Calculated properties

dolomite-type BaSn(BO₃)₂ | HSE06 with spin-orbit coupling where it matters, at 300 K | electron density-of-states effective mass (HSE06) 0.70 m0
monoclinic TlSb (space group C2/m) | rev-vdW-DF2 | magnetic moment 0.0 μ_B/atom
rhombohedral Zr₅Pb₂C₃ (space group R3̄m) | r2SCAN meta-GGA | particle elongation (Gibbs–Wulff construction) 1.03 | degree of flatness of the equilibrium particle shape 1 | Wulff area ratio A_{hkl}/A_total for the dominant form 37 % | surface energy weighted by Wulff facet area fractions 1.653 J/m² | E_form (5 nm NP) -0.621 eV atom⁻¹ | particle sphericity from the Wulff construction 0.92
tetragonal Mn₅ZnGa₄ (space group P4/mmm) | r2SCAN meta-GGA | G 58 GPa | modulus of elasticity 144 GPa